First-principles data

crystal & case & theory & remark & result \\
\hline
bare Si(100)-p(2×2) surface with asymmetric dimers & one impact of a neutral 25 eV N atom, incident along the normal, on a line that passes 1.79 Å from Si at the top and 0.84 Å from Si 1.4 Å below the top, slab at 0 K & r²SCAN+rVV10 on r²SCAN geometries & not checked against measurements; not converged with the k-mesh; one trajectory, not a mean & lasting energy change (of the relaxed slab holding the N and whatever left it, at rest, over the untouched slab and the free projectile) 1.31 eV \\
NH$_{2}$/NH-terminated amorphous Si$_{3}$N$_{4}$ after structural rearrangement & one impact of a neutral 5 eV Cl atom, incident along the normal, aimed at a point 0.1 Å from the highest Si atom, on a line that passes 0.60 Å from H 0.7 Å above the top and 0.66 Å from N at the top, slab at 0 K & r2SCAN meta-GGA & not checked against measurements; one trajectory, not a mean; a learned potential made the glass & lasting energy change (of the relaxed slab holding the Cl and whatever left it, at rest, over the untouched slab and the free projectile) -1.73 eV \\
clean TiN(100) surface & one impact of a neutral 5 eV F atom, incident along the normal, on a line that passes 1.08 Å from N at the top and 1.12 Å from Ti 0.2 Å below the top, slab at 0 K & PBEsol on r²SCAN geometries & not checked against measurements; one trajectory, not a mean & lasting energy change (of the relaxed slab holding the F and whatever left it, at rest, over the untouched slab and the free projectile) -5.48 eV \\
monolayer of WS2 & one impact of a neutral 25 eV Ar atom, incident along the normal, aimed at a point 0.1 Å from the highest atom, which is S, on a line that passes 0.10 Å from S at the top and 1.73 Å from W 1.6 Å below the top, slab at 0 K & r²SCAN+rVV10 on r²SCAN geometries & not checked against measurements; one trajectory, not a mean & lasting energy change (of the relaxed slab and whatever left it, at rest, over the untouched slab and the free projectile) 7.28 eV \\
fluorinated monoclinic HfO$_{2}$(-111) at a coverage of 18.3 F nm⁻² & one impact of a neutral 50 eV Ar atom, incident along the normal, on a line that passes 1.88 Å from F 1.8 Å above the top and 1.18 Å from F 1.2 Å above the top, slab at 0 K & RPBE on r²SCAN geometries & not checked against measurements; one trajectory, not a mean & lasting energy change (of the relaxed slab and whatever left it, at rest, over the untouched slab and the free projectile) 5.67 eV \\
Si$_{0.5}$Ge$_{0.5}$(100)-2×1 passivated with one chlorine atom per dimer atom & one impact of a neutral 25 eV Ne atom, incident along the normal, aimed at a point 0.1 Å from the highest Si atom, on a line that passes 0.64 Å from Cl 1.9 Å above the top and 0.10 Å from Si at the top, slab at 0 K & r²SCAN+rVV10 on r²SCAN geometries & not checked against measurements; one trajectory, not a mean & lasting energy change (of the relaxed slab and whatever left it, at rest, over the untouched slab and the free projectile) 3.79 eV \\
bare W(100) & one impact of a neutral 15 eV He atom, incident along the normal, on a line that passes 1.86 Å from W at the top and 1.91 Å from W at the top, slab at 0 K & r²SCAN+rVV10 on r²SCAN geometries & not checked against measurements; a longer run might end differently; one trajectory, not a mean; too near zero to tell its sign & lasting energy change (of the relaxed slab holding the He and whatever left it, at rest, over the untouched slab and the free projectile) -0.02 eV \\
reconstructed F-terminated amorphous Al$_{2}$O$_{3}$ & one impact of a neutral 15 eV Ar atom, incident along the normal, aimed at a point 0.1 Å from the highest atom, which is F, on a line that passes 0.07 Å from F 1.3 Å above the top and 0.98 Å from Al at the top, slab at 0 K & RPBE on r²SCAN geometries & not checked against measurements; one trajectory, not a mean; a learned potential made the glass & lasting energy change (of the relaxed slab and whatever left it, at rest, over the untouched slab and the free projectile) 1.25 eV \\
WSe$_{2}$ (monolayer) & one impact of a neutral 50 eV Ar atom, incident along the normal, on a line that passes 1.12 Å from Se at the top and 1.16 Å from W 1.7 Å below the top, slab at 0 K & r²SCAN+rVV10 on r²SCAN geometries & not checked against measurements; a longer run might end differently; one trajectory, not a mean & lasting energy change (of the relaxed slab and whatever left it, at rest, over the untouched slab and the free projectile) 15.90 eV \\
reconstructed F-terminated amorphous SiO$_{2}$ & one impact of a neutral 25 eV Xe atom, incident along the normal, aimed at a point 0.1 Å from the highest Si atom, on a line that passes 0.89 Å from F 0.8 Å above the top and 0.10 Å from Si 0.4 Å below the top, slab at 0 K & r²SCAN+rVV10 on r²SCAN geometries & not checked against measurements; one trajectory, not a mean; a learned potential made the glass & lasting energy change (of the relaxed slab and whatever left it, at rest, over the untouched slab and the free projectile) 5.26 eV \\